Computed values

one H atom on free-standing monolayer h-BN with a single B vacancy whose 3 rim atoms are replaced by O, at the top of the permeation barrier by rev-vdW-DF2 on r2SCAN+rVV10 geometries → net magnetic moment 1 Bohr magnetons
amorphous Ga-Zn oxide (Ga:Zn = 2:1), O atom (bonded to 2 Ga and 1 Zn; 2.95 Å from the defect) at an O vacancy (charge +2; the missing O was bonded to 3 Ga; nearest metals Ga at 2.5 Å, Ga at 3.3 Å, Zn at 3.3 Å, Zn at 3.4 Å and Ga at 3.5 Å) by r2SCAN meta-GGA (remark: such values missed their lab check; a learned potential made the glass; includes a lasting rearrangement of the glass; the sign means little, as η is near 1) → ¹⁷O quadrupolar coupling constant C_Q -5.41 MHz, η (EFG) 0.91
clean NiSi(010) (Pnma setting, b the shortest axis), Cl atom (in Cl4W; bonded to W) of reacted WCl5 (split into Cl4W (on Ni and Si) and Cl (on Si)), coverage = 0.89/nm2 by RPBE ΔSCF on r2SCAN+rVV10 geometries (remark: not checked against measurements; the thin slab distorts; the surface is metastable, as it has a lower form; other products may be lower; a charge-transfer final state, so the main line may lie higher) → BE(Cl 2p3/2) + Φ(adsorbate-free surface) − BE(Cl 2p3/2, Cl bonded to H in HCl gas) -4.44 eV
GaAs, V_As-Zn_Ga pair, charge -1, spin 1/2, about Cs symmetry, nucleus: Ga with 3 As at 2.51 to 2.64 Å and 1 Ga at 2.88 Å, 3.55 Å from the atom with the most spin, mean of 2 alike by r2SCAN on HSE06 geometries (remark: this charge is never the stable one; the isotropic part lacks core polarization; in a test radical the isotropic part was over 25% off the all-electron value) → A_iso(⁶⁹Ga) 248 MHz, axial hyperfine coupling constant b of ⁶⁹Ga (with A∥ = a + 2b) 9.84 MHz
Ni(iPr-amd)2 adsorbed on Al/Ni-terminated NiAl(110) precovered with 12.2 Al per nm², 1.64 nm² cell, iPr-amd: N,N'-diisopropylacetamidinate by rev-vdW-DF2 (remark: this method missed its lab check on clean surfaces; the surface itself rearranges) → adsorbate binding energy (negative = attractive) -3.48 eV
alpha-quartz SiO2, Cd_Si center, charge +2, spin 2, about C2 symmetry, nucleus: O with 1 Si at 1.68 Å and 1 Cd at 2.13 Å, with the most spin, mean of 4 alike by r2SCAN on HSE06 geometries (remark: a lower, rearranged state exists; the ground state is unsure; in a test radical the isotropic part was over 25% off the all-electron value) → isotropic hyperfine parameter a for ¹⁷O -23.5 MHz, axial component of the ¹⁷O hyperfine tensor, (A∥ − A_iso)/2 -29.6 MHz
surface decomposition of SiF3N(CH3)2* to SiF2N(CH3)2* + F* on the Si termination of Mo5Si3(110) by r2SCAN+rVV10//rev-vdW-DF2 (remark: not checked against measurements) → ΔEr (each adsorbed species calculated separately) -0.62 eV
bare Cu2O(111), C atom (bonded to 3 H and N; one of 6 alike) of intact adsorbed HfCp(NMe2)3, coverage 0.81 per nm² by r2SCAN ΔSCF on r2SCAN+rVV10 geometries (remark: not checked against measurements; another termination may be more stable; the surface is metastable, as it has a lower form; partly dissociated, with a bond stretched by over 18%) → XPS C 1s chemical shift referenced to C bonded to 3 H and one N in gaseous tris(dimethylamido)cyclopentadienylhafnium -0.52 eV, initial-state contribution to the C 1s core-level shift relative to C bonded to 3 H and N in gas-phase HfCp(NMe2)3 1.12 eV, C 1s final-state shift with respect to C bonded to 3 H and N in the free HfCp(NMe2)3 molecule -1.64 eV
bare Cu(111) surface, C atom (bonded to 3 H and Al) of intact adsorbed AlMeCl2, coverage = 1.14/nm2 by PBEsol ΔSCF on r2SCAN+rVV10 geometries (remark: not checked against measurements) → core-level C 1s binding-energy shift (relative to C bonded to 3 H and Al in gaseous AlMeCl2, after adding the adsorbate-free surface's work function) -2.44 eV
clean gold (111) surface, ordered monolayer of the alcohol C10H5F17O (R-OH → RO* + ½ H2, R = 1H,1H,2H,2H-perfluorodecyl), surface density 2.29 molecules per nm², 1 in each cell by rev-vdW-DF2 (remark: this kind of calculation missed its lab check; such tilts were far too large; without the herringbone reconstruction) → chain tilt with respect to the substrate normal 57 degrees
ordered Mg0.5Zn0.5O [Pmc21, No. 26], Cd_Zn center, alloy with ordered site occupancies by DD-RSH-CAM → Cd–O nearest-neighbour bond length for charge +1 2.09 angstrom, magnitude of the Cd displacement from its lattice site for defect charge +1 0.27 angstrom, Cd–O nearest-neighbour bond length for charge 0 2.14 angstrom, magnitude of the Cd displacement from its lattice site for defect charge 0 0.02 angstrom
gas-phase formation of IrH2F4 and SiH3F from IrHF5 and SiH4 via ligand exchange by CCSD(T)//ωB97X-D3(BJ) (remark: not checked against measurements; a species has a lower, rearranged form; strong spin-orbit coupling is left out) → enthalpy change of the reaction at 298 K -287.9 kJ/mol
the reaction AlH3(N(CH3)3)* → AlH2(N(CH3)3)* + H* on Al-terminated γ-TiAl(110) precovered with 6.6 I per nm², 1.37 nm² cell by harmonic transition-state theory on optB88-vdW//rev-vdW-DF2 (remark: the same calculation in rev-vdW-DF2 missed its lab check on clean surfaces' barriers; the layer rearranges into a higher form than its reference, and a lower one may exist; it may split as it lands; the surface itself rearranges; may include a further rebuilding of the surface; no saddle was found on the path; may be too fast, as any rise to the separated fragments isn't counted) → log10 of the rate constant of the forward reaction in s⁻¹ at 200 °C 12.7, log10 of the rate constant of the forward reaction in s⁻¹ at 300 °C 12.8, log10 of the rate constant of the forward reaction in s⁻¹ at 400 °C 12.8
gas-phase dissociation SnMe3(NiPr2) → SnMe2(NiPr2) + CH3 by r2SCAN-D4//ωB97X-D3(BJ) (remark: not checked against measurements) → energy required to break the bond at T = 0 K 2.46 eV
bare monoclinic HfO2(-111), Cl atom (in Cl3Zr; bonded to Zr) of the adsorbed product of the step ZrCl4 → ZrCl3* + Cl*, coverage 0.76 per nm² by r2SCAN ΔSCF on r2SCAN+rVV10 geometries (remark: its lab check passed, but had no case like this; the product may have lower forms) → Cl 2p3/2 binding energy (referenced to the vacuum level of the adsorbate-free surface, calibrated to one measured line) 203.92 eV
amorphous In-Ga oxide (In:Ga = 1:5), O atom (bonded to 1 In and 2 Ga; 3.96 Å from the defect) at an O vacancy holding two H (charge +2; as one H on metal and a hydroxyl; the missing O was bonded to 1 In and 2 Ga; nearest metals Ga at 1.8 Å, Ga at 1.9 Å, In at 2.3 Å, Ga at 3.1 Å and Ga at 3.3 Å) by r2SCAN meta-GGA (remark: such values missed their lab check; a learned potential made the glass) → ¹⁷O quadrupolar coupling constant C_Q 4.47 MHz, η (EFG) 0.52
amorphous oxide with a metal composition of In:Ga:Zn = 1:2:1, Ga atom (with a share of the trapped electrons; neighbours O at 1.88, 1.92 and 1.98 Å; nearest metal Ga at 2.47 Å; 1.63 Å from the defect) at an O vacancy (charge 0; the missing O was bonded to 1 In and 2 Ga; nearest metals Ga at 1.6 Å, Ga at 1.6 Å, In at 2.9 Å, Ga at 3.1 Å and Zn at 3.1 Å) by LAK on r2SCAN geometries (remark: such values missed their lab check; a learned potential made the glass) → gallium-71 quadrupolar coupling C_Q -28.6 MHz, η (EFG) 0.82
wz-CdSe (P6_3mc) with 2.78% Al substitution on the Cd sublattice, 4.9×10²⁰ cm⁻³, neutral dopants in a periodic supercell, lattice constants fixed at the undoped r2SCAN+rVV10 values, without SOC by HSE06 on r2SCAN geometries (remark: not checked against measurements) → doping-induced valence band edge shift (aligned at the host cores) -0.043 eV, spectral weight retained by the valence band edge 93 %, VBM weight on Al 0.1 %, energy shift of the bottom of the conduction band on doping, with the cores of the host atoms lined up -0.110 eV, conduction-band-edge spectral weight after doping 99 %, projection of the CBM state onto Al 1.5 %
amorphous In-Zn oxide (In:Zn = 2:1), O atom (bonded to 3 In and 1 Zn; 2.82 Å from the defect) at interstitial H (charge -1; as a hydroxyl; nearest metals Zn at 2.1 Å, Zn at 2.4 Å, In at 2.7 Å, In at 2.8 Å and In at 2.9 Å) by LAK on r2SCAN geometries (remark: such values missed their lab check; a learned potential made the glass; it may ionize in a larger cell; metals trap two of the electrons, and in HSE06 such forms are almost never as stable as charge +1) → ¹⁷O quadrupolar coupling constant C_Q -2.01 MHz
second intermediate in the aqueous cleavage of the Si-N bond of Si(SiH3)2(NH2)-NHSiH3 (a cluster model of silicon-rich nitride) by OH⁻, 3 further explicit waters, etchant at 1 mol/L, associative path; at this point: adduct by B3LYP-D4/C-PCM → r(Si–N_leaving) 1.749 angstrom, new Si–O bond length 1.664 angstrom, angle between the newly formed bond and the leaving-group bond 122 degrees
Zn,Mo-codoped polar orthorhombic ZrO2 (Pca2₁) with 3.12% Zn and 3.12% Mo on the cation sites, stress-free, single Zr30ZnMoO64 special quasirandom structure, collective polarization reversal through the Pbcm intermediate with oxygen crossing the cation planes by r2SCAN+rVV10 → average anion displacement relative to the cations 0.713 angstrom, effective charge of an anion over its travel -2.02 e
rock-salt MgO with 1 B in place of Mg and 1 Li in place of Mg in a 16 f.u. cell, most favorable arrangement found, cell and ions relaxed, space group Cm (No. 8), referred to pseudo-cubic axes a ≤ b ≤ c by DFT-LDA (remark: the same calculation in PBEsol on the r2SCAN+rVV10 structure missed its lab check) → electronic dielectric constant along a 3.11, optical dielectric constant along the b axis 3.11, clamped-ion dielectric constant in the c direction 3.12
rearranged form of amorphous Al2O3 with F, then modified (O replaced by 2 F: 1.8 per nm²), recoil ejection of AlF from the surface, kick along the outward surface normal applied to AlF as a unit, 1 Al-O and 3 Al-F surface bonds, Al 1.46 Å beneath the topmost atom, 1.11 nm² supercell, T = 0 K by r2SCAN molecular dynamics (remark: not checked against measurements; a learned potential made the glass; the threshold for a recoil of one of its atoms alone could be quite different) → Eth (Al ejected as AlF2) 12.5 eV
Rh(CH2CHCHCH2)Cp adsorbed on Rh(211) precovered with 7.3 CO per nm², 1.78 nm² surface supercell by r2SCAN+rVV10//rev-vdW-DF2 (remark: the same calculation in rev-vdW-DF2 missed its lab check on clean surfaces; the slab's lower magnetic state isn't used) → formation energy (against Rh(CH2CHCHCH2)Cp(g)) -3.62 eV